NiAgB2Br8 (space group P-3m1) / MGGAC (remark: doubtful: the average over energy may be far from the value at the Fermi level itself, and can even change the other way) / electronic density of states near the Fermi level (within about 0.4 eV) 0.237 states/eV per atom
trigonal NbSn4S6Se4 (space group P3m1, no. 156) / r2SCAN+D3(BJ)-ATM+SOC / electronic density of states near the Fermi level (within about 0.4 eV) 0.171 states/eV per atom
triclinic Zr3SnSe6Te2 (space group P1, no. 1) / EV93 / electronic density of states near the Fermi level (within about 0.4 eV) 0.217 states/eV per atom
trigonal AlBNAs (space group P3m1, no. 156) / DFT (r2SCAN) / electronic density of states near the Fermi level (within about 0.4 eV) 0.164 states/eV per atom
tetragonal AgMg5 (space group I4/mcm, no. 140), constrained to the AgIn5 lattice / HSEsol / electronic density of states near the Fermi level (within about 0.4 eV) 0.348 states/eV per atom
monoclinic Sc6Bi2SbTe3 (space group C2/m, no. 12) / DFT-PBEsol / electronic density of states near the Fermi level (within about 0.4 eV) 0.553 states/eV per atom
monoclinic Au8Zn2In (space group C2/m, no. 12) / WC / electronic density of states near the Fermi level (within about 0.4 eV) 0.271 states/eV per atom
tetragonal Ta2CrFe (space group P42/mmc, no. 131) / DFT-PBEsol / electronic density of states near the Fermi level (within about 0.4 eV) 0.755 states/eV per atom / electron spin polarization in an energy window around EF 12.19 % / highest spin moment of any atom 0.378 μB / energy difference ΔE with respect to the Fm-3m ordered configuration 7.614 meV atom⁻¹
cubic NbMn2Ga (space group Fm-3m, no. 225), ferromagnetic order / MVS / electronic density of states near the Fermi level (within about 0.4 eV) 0.599 states/eV per atom / electron spin polarization in an energy window around EF 5.65 % / highest spin moment of any atom 3.064 μB
cubic Pd2Si3Ge (space group Pn-3m, no. 224) / DFT-PBEsol / electronic density of states near the Fermi level (within about 0.4 eV) 0.317 states/eV per atom
trigonal In3Al3P5Sb (space group P3m1, no. 156), +1.5% isotropic strain within the (10-10) plane / hybrid DFT (HSE06) / electronic density of states near the Fermi level (within about 0.4 eV) 0.046 states/eV per atom
tetragonal La5Cd2Sn (space group I4/mcm, no. 140), -3.6% isotropic strain within the (001) plane / r2SCAN+D3(BJ)-ATM+SOC / electronic density of states near the Fermi level (within about 0.4 eV) 1.308 states/eV per atom
trigonal IrNi3Ti6Al2 (space group P3m1, no. 156) / DFT (r2SCAN) / electronic density of states near the Fermi level (within about 0.4 eV) 0.791 states/eV per atom / electron spin polarization in an energy window around EF 13.33 % / highest spin moment of any atom 0.679 μB
orthorhombic MnFePtCo (space group Imm2, no. 44), under uniaxial strain of -3.6% in the [100] direction / hybrid DFT (HSE06) (remark: doubtful: it relaxed to a cell whose proportions differ from the given one's by over 8%) / electronic density of states near the Fermi level (within about 0.4 eV) 0.347 states/eV per atom / highest spin moment of any atom 4.250 μB / σ (uniaxial, tension positive) -5.463 GPa
rhombohedral Fe8Al3 (space group R-3m, no. 166), spin polarization neglected / DFT (r2SCAN) / electronic density of states near the Fermi level (within about 0.4 eV) 1.723 states/eV per atom / energy relative to the ferromagnetically initialized state 838.3 meV per Fe atom
tetragonal Ba2Nb5O9 (space group P4/mmm, no. 123), +1.5% isotropic strain within the (100) plane / BLYP / electronic density of states near the Fermi level (within about 0.4 eV) 0.216 states/eV per atom